First-principles data

Task: estimate the r2SCAN meta-GGA result for a (001)-oriented surface of CoFe7 (C2/m) (terminated by half a layer of Fe, with Fe, Fe, Fe and Co beneath).
Answer: local magnetic moment of the topmost Fe atoms 3.05 μB and local magnetic moment of the topmost Co atoms 1.94 μB

Q: What does r2SCAN+rVV10 give for a (001)-oriented surface of UTe4Br5 (P-1) (Br-terminated, with Te beneath)?
A: The local magnetic moment of the topmost U atoms is 1.95 μB.

Q: What does r2SCAN meta-GGA give for the (001) surface of TaNbO5 (P21/c) (ending in 2 O over Nb)?
A: The height of occupied surface states above the valence-band maximum (VBM) is 0.66 eV, the E_CBM − E_SS (lowest unoccupied surface state) is 0.13 eV and the average surface stress (f_xx + f_yy)/2 (positive in tension) is -0.3 N/m.

Q: What does r2SCAN+rVV10 give for AuPd3Ba8 (R-3m)?
A: The layer exfoliation energy is 32.8 meV/Å^2, the energy per atom required to isolate a layer from the bulk is 202 meV atom⁻¹, the single-layer electronic density of states at the Fermi energy is 0.79 per eV per atom, the single-layer work function Φ is 2.57 eV and the M_tot (monolayer) is 1.32 μB per formula unit.

Q: What does HSE06 hybrid DFT give for a (010)-oriented surface of ordered ZnTe0.8S0.2 (Imm2) (Zn-terminated, with Te, Te, Zn and ZnS beneath, from the bulk band edges)?
A: The conduction band minimum below the vacuum level is 3.45 eV.

Task: estimate the HSE06 hybrid DFT result for a (102)-oriented surface of manganese thiogallate (I-4) (S-terminated, with MnGa2S3 beneath, from the bulk band edges).
Answer: conduction band minimum below the vacuum level 3.55 eV

Task: estimate the r2SCAN meta-GGA result for a neutral Ga vacancy in ZnGa2O4 (Imma) (site 4a at 0 0 0, Ga-rich).
Answer: E_f 8.37 eV

Q: What does HSE06 hybrid DFT give for the Sn-C pair (SnGe–CGe) in diamond-cubic germanium?
A: The complex binding energy for E_F at the VBM (positive means attraction) is 0.32 eV, the complex binding energy for E_F at midgap (positive means attraction) is 0.32 eV, the complex binding energy for E_F at the CBM (positive means attraction) is 0.32 eV and the complex binding energy for neutral pair from neutral constituents (positive means attraction) is 0.32 eV.

Q: What does r2SCAN meta-GGA give for dilute-limit La incorporation in alpha-molybdenum disilicide (I4/mmm) (remark: it replaces Si; with a chemical potential of -0.55 eV for the replaced atom)?
A: The solution enthalpy referenced to the pure solute element is 4.35 eV.

Task: estimate the r2SCAN+rVV10 result for a (001)-oriented surface of ordered AlSb0.5As0.5 (P-4m2) (terminated by half a layer of Al, with As beneath and, on the other side, terminated by half a layer of Al, with Sb beneath).
Answer: avg. surface energy γ_s 1.11 J m-2, E_CBM − E_SS (lowest unoccupied surface state) 0.12 eV and mean direction-averaged surface stress (tensile positive) 0.1 N/m

Task: estimate the r2SCAN+rVV10 with HSE06 band edges result for a Co atom occupying a Cd lattice site (CoCd) in ordered CdTe0.25Se0.75 (P-43m).
Answer: number of unpaired electrons (q = 0) 3

Q: What does r2SCAN meta-GGA give for a dilute Al solute in Cr (Im-3m) (remark: it replaces Cr)?
A: The solution enthalpy referenced to the pure solute element is -0.53 eV, the solution enthalpy at the solid solubility limit is -0.06 eV and the volume change is 2.1 Å³ per solute atom.